Simulation summary

We ran r²SCAN on Ba2Pd4GaSn (space group P-3m1) and found that its energy of formation is -0.71 eV/atom.
We ran r²SCAN on TiMoN (space group P4/nmm) and found that its energy of formation is -1.18 eV/atom.
We ran r²SCAN on EuCu(CO$_3$)$_2$ (space group C2/c) and found that its energy of formation is -1.83 eV/atom.
We ran r²SCAN on VAgZn$_2$ (space group P4/mmm) and found that its energy of formation is -0.06 eV/atom.
We ran r²SCAN on Hf$_2$Pd$_2$GaBi (space group I$\bar{4}$2d) and found that its energy of formation is -0.62 eV/atom.
We ran r²SCAN+U+rVV10 on KYCrCl$_6$ (space group C2/c) and found that its energy of formation is -2.11 eV/atom.
We ran r²SCAN+rVV10 on AgSbTe (space group C2/m) and found that its energy of formation is 0.01 eV/atom.
When KHg$_2$InS$_4$ (space group I222) is calculated with r²SCAN+rVV10, the energy of formation is -0.69 eV/atom.